Calculated properties

The (10-10) facet of rhombohedral Sn<sub>6</sub>CuCo (#148) (3.5 Å thick film) was studied in HSE06, where its calculated band gap equals 0.00 eV. Within r²SCAN+rVV10, the (110) facet of monoclinic Ni<sub>2</sub>Co (#15) (10.6 Å thick film) is found to have a magnetic moment per atom of 1.15 μ_B/atom. A slab model of the (010) surface of PdCa<sub>3</sub> (about 10 Å thick, with lanthanum in place of the outermost calcium) was studied in TASK, where its vacuum work function equals 2.35 eV. Within HSE06, Ge substituting for S in PtS (P42/m) (1 in 16) is found to have a substitution energy E<sub>sub</sub> of 1.87 eV. trigonal IrSF (#156) was studied in EV93 (remark: doubtful), where its electron band mass equals 1.40 m_0. Within SCAN, a 2D sheet of rhombohedral BiMgSrI (#166) (1-layer slab) (remark: doubtful: it includes the strain energy of another functional's geometry) is found to have a formation enthalpy of -1.20 eV atom⁻¹. Within HSE06, the (11-20) facet of trigonal Sn<sub>2</sub>Ir<sub>2</sub>Zn (#164) (8.7 Å thick film) is found to have a calculated band gap of 0.00 eV. Within vdW-DF-cx, a neutral Y vacancy in Y3Ir2In4 (P-6) (27-atom cell, from the pure elements) (remark: doubtful: it includes the strain energy of another functional's geometry) is found to have a defect formation enthalpy ΔH<sub>f</sub> of 3.84 eV.